We ran PET-MAD-S 1.6 (machine-learned potential) on KRbPt2F12 in R-3m and found that its volume is 15.5 Å³ per atom.

We ran SevenNet-l3i5 (machine-learned potential) on ReGa3 in P42/mnm and found that its volume is 19.0 Å³ per atom.